Computed values

We ran r2SCAN on the (31-1) surface of monoclinic SZn2Zr4 (C2/m) and found that its vacuum work function is 3.96 eV.
When the (100) surface of orthorhombic BaSb3Sr (Pnna) is calculated with r2SCAN+rVV10, the surface energy γ is 0.52 J m⁻².
We ran r2SCAN+rVV10 on cubic As3BiIn4 (P-43m) and found that its shear modulus is 24 GPa and its modulus of elasticity in tension is 62 GPa.
When a neutral vacant Ag site in monoclinic AgCuSe2 (P21/c) (Ag-rich limit) is calculated with r2SCAN, the formation enthalpy is -0.33 eV.
When the (010) surface of orthorhombic In2NiSc2Sn4 (Cmmm) (spin polarisation off) is calculated with r2SCAN+rVV10, the surface energy γ is 0.92 J m⁻².
When triclinic As4O9Sm2 (P-1) is calculated with HSE06 (remark: 4f levels left out), the calculated direct band gap is 4.55 eV.
We ran r2SCAN on the (011) surface of orthorhombic CuO2Pd (Pmmm) (slab: large) and found that its energy of hydrogen adsorption with the regularized-restored SCAN (r²SCAN) functional is -0.821 eV.
When monoclinic Au3Ba6Rh (P21/c) is calculated with r2SCAN, the shear modulus is 8 GPa and the modulus of elasticity in tension is 21 GPa.
We ran r2SCAN on the (201) surface of tetragonal CuNaTe2 (P4/nmm) and found that its vacuum work function is 4.72 eV.
When BaZn2O3 (Immm) is calculated with derived from HSE06, and from the study of self-trapping (r2SCAN, with the carrier's self-interaction removed), with any spin-orbit correction, the calculated energy gap, corrected for any spin-orbit coupling, minus the depth of the self-trapped hole (STH) state measured from the VBM is 2.13 eV.
We ran r2SCAN on the (110) surface of B2 LaMg (Pm-3m) and found that its vacuum work function is 3.13 eV.
When monoclinic BiMoO4 (P2/c) is calculated with HSE06, the calculated E_g is 1.52 eV.
When the (20-21) surface of hexagonal Fe3Mo2Si (P63/mmc) is calculated with r2SCAN, the surface energy γ is 2.83 J m⁻².
When monoclinic As3PSi2Zn2 (C2) is calculated with r2SCAN+rVV10, the bulk modulus B_0 is 83 GPa.
When orthorhombic MgO3V (Cmcm) is calculated with r2SCAN (remark: the magnetic order is undecided), the magnetic moment is 0.20 μB/atom.
We ran r2SCAN on the (301) surface of Pd8Ag (I4/mmm) and found that its vacuum work function is 5.13 eV.
When rhombohedral As4Ga4HgS (R3m) is calculated with HSE06, the calculated E_g is 1.08 eV.
We ran r2SCAN on orthorhombic Ba2La2O5 (Pbam) and found that its cell volume per atom is 20.2 A^3/atom.
We ran spin-polarised G0W0 from r2SCAN on trigonal Mg2O3V (P-3m1) (start: r²SCAN) and found that its E(lowest empty d) − E_CBM (G0W0, r2SCAN starting point) is 0.88 eV.
We ran r2SCAN on Ti2Cd (I4/mmm) and found that its formation enthalpy is -0.09 eV/atom.
When the (0001) surface of PbSb2O6-type CaO6Sb2 is calculated with r2SCAN, the ΔE_ads(H2O) at a metal/metalloid cation site is -1.20 eV, the ΔE_ads(NH3) at a metal/metalloid cation site is -1.09 eV and the H2O adsorption energy minus NH3 adsorption energy on a metal/metalloid cation is -0.12 eV.
We ran LDA against the same mixture relaxed again on tetragonal PbTe3 (P4/mmm) (compare: mixture) and found that its LDA energy relative to the mixture of competing phases is 35 meV/atom.
We ran vdW-DF3-opt2 on TlSeS2 (P1) and found that its formation enthalpy is -0.09 eV/atom.
When the (023) surface of orthorhombic PbS2Y4 (Cmcm) is calculated with r2SCAN, the vacuum work function is 3.14 eV.